{"formula": "C₂H₂ adsorbed on the Si-terminated C54 TiSi₂(111) surface", "xc": "rev-vdW-DF2", "nearest surface Si distance from adsorbate C [Å]": 1.85, "nearest surface Ti distance from adsorbate C [Å]": 2.42, "d_C–H of the adsorbed species [Å]": 1.10, "C–C bond length in the adsorbate [Å]": 1.39}
{"formula": "CH adsorbed on the (10-12) facet of TaSi₂ with Si as the terminating layer", "xc": "rev-vdW-DF2", "nearest surface Si distance from adsorbate C [Å]": 1.83, "nearest surface Ta distance from adsorbate C [Å]": 2.27, "d_C–H of the adsorbed species [Å]": 1.10}